Computed values

* tetragonal Cu₂BiInSe₄ (space group I4̄2m, No. 121), Cd substitutional on Bi, 1 in 4: DFT-r2SCAN substitution energy -1.1 eV